Computed values

DFT (r2SCAN) run on (11-20)-oriented AsBi₃Se₃ surface (space group R3m) finished: work function Φ = 4.6 eV
DFT (r2SCAN) run on Lu3Cu3Ga8 (space group Immm), (001) surface finished: r²SCAN ΔE_ads(H) = -0.293 eV, ΔE_ads(CO) at the r²SCAN level = -1.62 eV, r2SCAN adsorption energy of H relative to that of CO = 1.33 eV
hybrid DFT (HSE06) run on Na3GaS3 (space group P21/c) finished: calculated VBM–CBM gap = 3.9 eV
DFT (r2SCAN) run on Ti15SiN16 (space group Im-3m) finished: cell volume per atom = 9 A^3/atom
the study of a defect (r2SCAN+rVV10, against HSE06's band edges) run on Ga7Te10 (space group R32), interstitial As finished: ΔE_f of the defect at midgap under optimal growth conditions for its formation = 1.34 eV, midgap interstitial formation energy E_form relative to the elemental phase = 1.13 eV
hybrid DFT (HSE06) run on Bi₂Cl₆Cs₃F₃ (space group P-3m1) finished: heat of formation = -1.9 eV atom⁻¹
r2SCAN+D4 run on 1T-HfS₂ (space group P-3m1) finished: exfoliation energy normalised by in-plane area = 13.4 meV/Å², non-dispersion part of the exfoliation energy = 3.91 meV/Å²
DFT (r2SCAN) run on BN₄Zr₅ (space group Cmcm), neutral nitrogen monovacancy, N-rich growth conditions finished: E_f = 3.4 eV
r2SCAN+rVV10 run on ilmenite CdO₃Ti finished: D_calc = 5.91 g/cm^3, signed distance to the hull of all other phases (positive above) = -31 meV per atom, cohesive energy per atom = 5.56 eV atom⁻¹; vs measured: density 5.8 g/cm³ (ilmenite)
hybrid DFT (HSE06) run on CuGaTe2 (space group P-4m2) finished: cell volume per atom = 28 A^3/atom
r2SCAN+rVV10 run on (1-10)-oriented Hg₇In₃₂Se₂₄Tc surface (space group P1) (remark: perhaps lowered by a distortion) finished: surface energy σ = 0.4 J/m2
DFT (r2SCAN) run on Cr₈HMo₈Nb₁₆ (space group Amm2), treated as non-magnetic finished: D_calc = 8.78 g/cm^3, cohesive energy per atom = 5.29 eV atom⁻¹, DOS at E_F = 0.559 per eV per atom